{"compound": "LuGe2TaO8", "space_group": "No. 82", "system": "neutral vacancy on the O sublattice (site 2 of 2), 24-atom cell, from the pure elements", "method": "hybrid DFT (HSE06)", "defect formation enthalpy ΔHf [eV]": 3.80}
{"compound": "IrCuAl6", "space_group": "No. 123", "system": "neutral Al antisite on the Ir site, 32-atom cell, from the pure elements", "method": "hybrid DFT (HSE06)", "remark": "doubtful: it includes the strain energy of another functional's geometry", "defect formation enthalpy ΔHf [eV]": 1.95}